First-principles data

LAK on r2SCAN geometries gives an O atom (bonded to 1 In, 1 Ga and 2 Zn; 1.76 Å from the defect) at an O vacancy (charge +2; the missing O was bonded to 1 In, 1 Ga and 1 Zn; nearest metals Zn at 1.7 Å, In at 2.1 Å, Ga at 2.9 Å, Zn at 3.2 Å and Zn at 3.5 Å) in a-InGaZnO4 (cooling rate 270 K/ps) (remark: such values missed their lab check; a learned potential made the glass; includes a lasting rearrangement of the glass) a NQCC C_Q for ¹⁷O of 2.18 MHz.